Calculated properties

| Compound | Method | Remark | Result |
|---|---|---|---|
| reaction Ru(C2H4)Cp(CO)2* → RuCp(CO)2* + C2H4* on Ru(10-11) | harmonic transition-state theory on r2SCAN+rVV10//rev-vdW-DF2 | the same calculation in rev-vdW-DF2 missed its lab check on barriers; a ligand is bound by another atom than usual; DFT didn't follow the whole path | log10 of the forward rate constant in s⁻¹ (200 °C) 7.5; log10 of the forward rate constant in s⁻¹ (300 °C) 8.4; log10 of the forward rate constant in s⁻¹ (400 °C) 9.0 |
| the reaction CHCO* → CHC* + O* on Mo(321) | harmonic transition-state theory on optB88-vdW//rev-vdW-DF2 | the same calculation in rev-vdW-DF2 missed its lab check on barriers | log10 of the forward rate constant in s⁻¹ (200 °C) 9.8; log10 of the forward rate constant in s⁻¹ (300 °C) 10.4; log10 of the forward rate constant in s⁻¹ (400 °C) 10.9; log10 of the backward rate constant in s⁻¹ (300 °C, per site at unit coverages) -4.6 |